RhPd3Te6 [R3], neutral H interstitial, 30-atom cell by DFT (PBEsol) -> largest shift of a host atom 0.201 Å
Ca6SeTe2S3 [C2] by SOGGA11 -> volume 27 Å³/atom
rocksalt CeO by r²SCAN-L -> density of states within about 0.2 eV of the Fermi level 1.131 states/eV per atom, mean Fermi velocity 1.756 10⁵ m/s
La3LuO6 [Pm], point defect V_La^0 (site 1 of 3), 30-atom simulation cell by DFT (r2SCAN) -> net spin moment of the cell 1 μB, largest spin moment on one atom 0.576 μB
TiGeO4(001) [P21/c], d_slab = 9.8 Å by AM05 -> ionization potential 6.5 eV
Nb5Ge2Sb [Fmmm], point defect As_Sb, 1 in every 4 substituted by HSEsol -> density of states within about 0.4 eV of the Fermi level 0.431 states/eV per atom
CaIn3Bi2(001) [C2/c], d_slab = 17.9 Å by hybrid DFT (HSE06) (remark: doubtful: the cells may differ in a second way, such as a distortion that only some of them made, so their differences needn't come from the stated change) -> work function 4.0 eV
In3Se2 [R-3m] by PET-OMAD-S (machine-learned potential) -> volume 26 Å³/atom